Computed values

Task: estimate the r2SCAN result for tetragonal AuScY$_{2}$C in #123.
Answer: reflectance at 450 nm 40 %, reflectance at 550 nm 38 %, reflectance at 633 nm 45 % and reflectance at 650 nm 46 %

Task: estimate the r2SCAN result for cubic RuMn$_{2}$Si in #216.
Answer: Mn 3d contribution to N(E$_{F}$) in states per eV per Mn atom 0.65, Ru 4d contribution to N(E$_{F}$) in states per eV per Ru atom 0.54 and Si 3p contribution to N(E$_{F}$) in states per eV per Si atom 0.24

Q: What does r2SCAN give for Ti6Fe5Ge in Immm?
A: The cell volume per atom is 13.9 Å^3/atom.

Task: estimate the r2SCAN result for triclinic LiH$_{2}$C$_{5}$O$_{4}$ in #2.
Answer: enthalpy of formation -0.90 eV atom⁻¹

Task: estimate the r2SCAN result for trigonal Ta$_{2}$PaK$_{3}$O$_{9}$ in #164.
Answer: cell volume per atom 13.9 Å^3/atom

Task: estimate the r²SCAN+rVV10 result for triclinic C$_{13}$H$_{14}$F$_{2}$N$_{6}$O$_{2}$ in #2.
Answer: electron effective mass m$_{n}$* (density of states) 3.4 m₀, effective density of states in the conduction band at 300 K 1.6e+20 cm⁻³, spacing of the two lowest CBs 0.03 eV, hole eff. mass 7.0 m₀, hole DOS mass m$_{dh}$ 10 m₀ and valence band effective density of states N$_{v}$ at 300 K 8.3e+20 cm⁻³

Task: estimate the r2SCAN result for CaPtZn2 in Pnma.
Answer: mean atoms-in-molecules (AIM) charge on Ca 1.39 e, mean atoms-in-molecules (AIM) charge on Pt -1.52 e and mean atoms-in-molecules (AIM) charge on Zn 0.06 e

Task: estimate the r²SCAN+rVV10 result for C16H17ClN4OS in P-1.
Answer: mean atoms-in-molecules (AIM) charge on C 0.27 e, mean atoms-in-molecules (AIM) charge on H 0.13 e, mean atoms-in-molecules (AIM) charge on O -1.26 e, mean atoms-in-molecules (AIM) charge on N -1.26 e, mean atoms-in-molecules (AIM) charge on S -0.05 e and mean atoms-in-molecules (AIM) charge on Cl -0.26 e